DFT results

formula & case & functional & remark & result \\
\hline
bare Si(100), with buckled dimers (p(2×2)) & reaction SiCl4 → SiCl3* + Cl* (dissociative adsorption), 1.18 nm² cell & RPBE//r²SCAN+rVV10 & r2SCAN+rVV10 missed its lab check on barriers & activation energy from the adsorbed state 0.49 eV; transition-state energy relative to the separated reactants 0.73 eV; activation barrier for the reverse reaction 2.03 eV; overall reaction barrier, taken as the largest uphill energy difference from any earlier to any later state 0.73 eV \\
amorphous SiO2 with 4.1 OH per nm² & reaction CF3C2H4SH → C3H4F3S* + H* (by S-H scission, opening one of the surface's Si-O bonds), 1.45 nm² cell & r²SCAN+rVV10 & this method missed its lab check on barriers; a lower path may exist; one patch of a glass that a learned potential made; the slab has a lower form & activation barrier from the adsorbed state 1.58 eV; transition-state energy relative to the separated reactants 0.76 eV \\
amorphous Si$_{3}$N$_{4}$ surface with 4.3 NH$_{2}$ nm⁻² and 4.3 NH nm⁻² & reaction N-H* + HfCp2Cl2 → N-Hf(C5H5)Cl2* + CpH (HfCp2Cl2 = dichlorobis(cyclopentadienyl)hafnium), 1.16 nm² cell & r²SCAN+rVV10 & this method missed its lab check on barriers; a higher saddle may lie on the way; its edge-sharing tetrahedra may be unusually reactive; one patch of a glass that a learned potential made; the adsorbed and transition states count from slightly different forms of the surface; the slab has a lower form & activation barrier from the adsorbed state 1.79 eV \\
Si(001) 2×1 surface with the first layer replaced by Ge, without co-adsorbates & reaction Cl* + H* → HCl(g) (recombinative desorption) at the two atoms of one dimer (Ge-Cl and Ge-H), 2.36 nm² cell & HSE06-D3(BJ)//r²SCAN+rVV10 & r2SCAN+rVV10 missed its lab check on barriers & reaction barrier 1.66 eV; reverse barrier from the adsorbed products 0.09 eV; ΔE‡_overall, largest rise from any state to a subsequent one, desorption step included 1.93 eV \\